{"compound": "ferroelectric sodium nitrite", "method": "DFT (PBEsol)", "computed smallest direct gap [eV]": 2.575, "experiment": "optical gap 3.14 eV (293 K)"}
{"compound": "trigonal ordered Cd0.5Zn0.5Te", "space_group": "No. 156", "system": "-1.5% uniaxial strain parallel to [11-20]", "method": "bond-order (force field)", "E_strained − E_unstrained [meV atom⁻¹]": 0.671, "uniaxial normal stress (compression negative) [GPa]": -0.532}
{"compound": "tetragonal Hf2ZrGeO8", "space_group": "No. 115", "system": "under 1.5 GPa", "method": "PET-OMat-S (machine-learned potential)", "mean atomic volume [Å³/atom]": 11.1}
{"compound": "10H-zinc sulfide", "system": "(0001)-plane biaxial strain: +0.8%", "method": "HSE06@PBE", "computed VBM–CBM gap [eV]": 3.23, "experiment": "unstrained ZnS (β, F-43m): band gap 3.6 eV (0 K)"}
{"compound": "zinc-blende indium nitride", "method": "DFT (PBE)", "unit cell dimension a [angstrom]": 5.041, "crystallographic density Dx [g/cm3]": 6.681, "average distance from each atom to its closest neighbor [angstrom]": 2.183, "shortest distance between indium and a neighbouring atom [angstrom]": 2.183, "experiment": "a = 4.98 Å (3C, 298 K), density 6.97 g/cm³ (cubic, X-ray)"}
{"compound": "hexagonal lanthanum oxysulfide", "system": "+2.4% uniaxial strain parallel to [0001]", "method": "PW91", "hole effective mass (harmonic mean over directions) [m_e]": 1.419}
{"compound": "GeSSe", "system": "2D sheet, in-plane εxx = εyy = +0.8%", "method": "DFT (PBEsol)", "E_strained − E_unstrained [meV atom⁻¹]": 0.620}
{"compound": "orthorhombic Ni3Fe", "space_group": "No. 59", "method": "DFT (PBE)", "net magnetic moment μ [μB per atom]": 1.16, "experiment": "Ni3Fe (Cu3Au type, Pm-3m): saturation moment per atom 1.2 μB (ordered, approximate)"}
{"compound": "HfCo6Si2Ge4", "space_group": "P-6m2", "method": "optB88-vdW", "ΔHf [eV atom⁻¹]": -0.34}
{"compound": "h-boron nitride", "system": "-1.5% uniaxial strain parallel to [1-100]", "method": "rev-vdW-DF2", "E_strained − E_unstrained [meV atom⁻¹]": 5.411, "uniaxial normal stress (compression negative) [GPa]": -12.78}
{"compound": "Ba2Hf2O5S", "space_group": "Pmmm", "system": "at 9 GPa", "method": "DFT (PBE)", "unit cell dimension a [angstrom]": 4.104, "b lattice parameter [angstrom]": 4.645, "c lattice constant [angstrom]": 8.246, "crystallographic density Dx [g/cm3]": 7.857, "average distance from each atom to its closest neighbor [angstrom]": 2.248, "shortest O–neighbor distance in the first coordination shell [angstrom]": 2.032}
{"compound": "hexagonal ordered W0.25Mo0.75Te2", "space_group": "No. 187", "system": "+2% uniaxial strain parallel to [0001]", "method": "rev-vdW-DF2", "unit cell dimension a [angstrom]": 3.530, "c lattice constant [angstrom]": 28.71, "crystallographic density Dx [g/cm3]": 7.999, "average distance from each atom to its closest neighbor [angstrom]": 2.734, "shortest Mo–neighbor distance in the first coordination shell [angstrom]": 2.732, "maximum first-shell bond length around molybdenum [angstrom]": 2.733}